Task: estimate the r²SCAN result for EuNa3F6 (R-3).
Answer: convex hull distance ΔE_hull 74 meV per atom, E_coh 4.38 eV per atom and calculated density 3.64 g/cm³

Task: estimate the r²SCAN result for Pd5RhSc4 (C2/m).
Answer: formation energy per atom -0.90 eV per atom

Task: estimate the r²SCAN result for BeSiP2 (I-42d).
Answer: 11 component of the elastic stiffness tensor in Voigt notation 175 GPa, 12 component of the elastic stiffness tensor in Voigt notation 59.8 GPa, 13 component of the elastic stiffness tensor in Voigt notation 62.0 GPa, 33 component of the elastic stiffness tensor in Voigt notation 180 GPa, 44 component of the elastic stiffness tensor in Voigt notation 92.6 GPa and 66 component of the elastic stiffness tensor in Voigt notation 91.1 GPa

Task: estimate the r2SCAN shifted to the HSE06 gap result for Ag3LiF4 (Pmn2_1).
Answer: calculated energy difference ΔE (absorption onset minus band gap) 0.35 eV, energy at which direct absorption first reaches 10 per micrometre 3.89 eV, 589 nm absorption coefficient due to k-conserving transitions 0.00 per μm and ideal solar conversion efficiency of a 0.5 micron thick PV cell without phonon-assisted absorption 9.4 %

Task: estimate the r2SCAN+rVV10 result for RhTl2Br6 (Fm-3m).
Answer: unscreened Drude plasma frequency ħω_p 1.30 eV, ħω of the lowest plasmon 12.38 eV, total solar absorptance of an opaque surface 80 %, daylight transmittance of a 10 nm film 72 % and avg. Im ε_inter for λ from 800 to 2500 nm 1.6

Task: estimate the r2SCAN shifted to the HSE06 gap + SOC result for NaTlAl2Cl8 (R-3).
Answer: refractive index n (λ → ∞) 1.72, high-frequency dielectric constant ε_∞ 2.97, refractive index at 589 nm 1.75, zero-frequency electronic birefringence Δn(0) 0.003, birefringence at a wavelength of 589 nm 0.004 and V_d 39

Q: What does r2SCAN shifted to the HSE06 gap give for PtMnPbO6 (P-31c)?
A: The RI at 589 nm (polarization ⊥ c) is 3.51 and the c-axis refractive index at 589 nm is 3.15.

Task: estimate the r²SCAN result for Ca2La3Pd4 (P21/c).
Answer: electron occupation of the 5d subshell per lanthanum atom 2.3, occupied La 5d band centre relative to E_F -2.11 eV, electron occupation of the 4f subshell per lanthanum atom 0.2, occupied La 4f band centre relative to E_F -2.37 eV, electron occupation of the 4d subshell per palladium atom 9.3 and occupied Pd 4d band centre relative to E_F -3.28 eV

Q: What does r²SCAN give for IrRuSc4 (P4/mmm)?
A: The electron occupation of the 3d subshell per scandium atom is 1.8, the occupied Sc 3d band centre relative to E_F is -2.09 eV, the electron occupation of the 4d subshell per ruthenium atom is 7.5, the occupied Ru 4d band centre relative to E_F is -2.36 eV, the electron occupation of the 5d subshell per iridium atom is 8.1 and the occupied Ir 5d band centre relative to E_F is -3.48 eV.

Q: What does r2SCAN+U give for CsMnMo2O8 (C2/m)?
A: The unsigned quadrupole coupling constant (QCC) of Mn is 36.6 MHz, the highest ν_NQR(Mn) is 11.0 MHz, the EFG tensor eigenvalue V_zz for Mo is 1.02 ×10²¹ V/m², the Mo-site field-gradient asymmetry parameter is 0.15, the unsigned quadrupole coupling constant (QCC) of Mo is 0.544 MHz and the highest ν_NQR(Mo) is 0.162 MHz.

Q: What does r²SCAN give for SnBeAsP (Cc)?
A: The EFG tensor eigenvalue V_zz for Be is -0.131 ×10²¹ V/m², the Be-site field-gradient asymmetry parameter is 0.49, the unsigned quadrupole coupling constant (QCC) of Be is 0.167 MHz, the highest ν_NQR(Be) is 0.087 MHz, the EFG tensor eigenvalue V_zz for Sn is 1.44 ×10²¹ V/m² and the Sn-site field-gradient asymmetry parameter is 0.16.

Task: estimate the r²SCAN result for Sr5Ge3 (I4/mcm).
Answer: plasma energy 1.12 eV, Fermi-surface rms average of v_F 2.41 ×10⁵ m/s, ρλ 101 ×10⁻¹⁶ Ω m², smallest intraband plasma frequency 0.56 eV, Drude plasma energy (maximum over directions) 1.32 eV and ρ × λ (best axis) 72.5 ×10⁻¹⁶ Ω m²

Q: What does r2SCAN+U give for MoBaF5 (P2_12_12_1)?
A: The unsigned quadrupole coupling constant (QCC) of Mo is 1.86 MHz and the highest ν_NQR(Mo) is 0.550 MHz.

Q: What does r²SCAN give for AgGaSe2O6 (Pnma)?
A: The hole effective mass along [010] is 2.4 m₀, the m_h* along a is 27 m₀ and the hole effective mass along c is 36 m₀.

Task: estimate the r2SCAN+rVV10 result for HfInNaCl6 (P-31c).
Answer: convex hull distance ΔE_hull 33 meV per atom, E_coh 3.96 eV per atom, calculated density 3.36 g/cm³ and formation enthalpy with spin-orbit coupling -1.916 eV per atom

Task: estimate the r2SCAN+rVV10 result for Na3LaSm2Se6 (C2/m).
Answer: effective mass of holes along c* 0.72 m₀, hole effective mass along [010] 1.8 m₀ and m_h* along a 1.8 m₀

Task: estimate the r2SCAN+rVV10 result for SnBeAg2Se4 (I-42m).
Answer: m_e* 0.09 m₀

Q: What does r2SCAN+rVV10 give for GaYBaS4 (P2_1/m)?
A: The m_e* (DOS) is 0.67 m₀, the N_C (300 K) is 1.4e+19 cm^-3, the energy offset of the second conduction band from the first is 1.05 eV, the m_h is 0.86 m₀, the valence band DOS mass is 1.6 m₀ and the N_v at room temperature is 5.3e+19 cm^-3.

Q: What does r²SCAN give for Gd2Ge2O7 (C2/m)?
A: The Néel temperature is 3.5 K, the mean-field ordering temperature is 8.9 K and the Curie-Weiss temperature θ_CW is -8.8 K.

Q: What does HSE06 give for C11H15N3O2 (C2/c)?
A: The calculated smallest direct gap is 3.25 eV and the calculated band gap with SOC is 3.25 eV.

Q: What does r²SCAN give for Zn4Au3MgCa2 (P-4m2)?
A: The wavelength of the reflectance dip is 700 nm and the R at the reflectance dip is 75 %.

Q: What does r²SCAN give for Sn4FeMn (I422)?
A: The bulk modulus B is 68 GPa.

Q: What does r2SCAN+U give for CrMgTlF6 (Ima2)?
A: The convex hull distance ΔE_hull is 0.0 meV per atom, the calculated density is 4.86 g/cm³ and the formation enthalpy with spin-orbit coupling is -3.080 eV per atom.

Task: estimate the r2SCAN+rVV10 result for ordered RbBa0.5Sr0.5Br3 (P2_1/c).
Answer: EFG tensor eigenvalue V_zz for Rb -2.12 ×10²¹ V/m², Rb-site field-gradient asymmetry parameter 0.69, unsigned quadrupole coupling constant (QCC) of Rb 6.83 MHz, highest ν_NQR(Rb) 3.67 MHz, EFG tensor eigenvalue V_zz for Ba -1.43 ×10²¹ V/m² and Ba-site field-gradient asymmetry parameter 0.86